- orthorhombic CaNiIn4(1 1 0) surface (No. 63), 8.5 Å thick: HSE06 theoretical energy gap 0.0 eV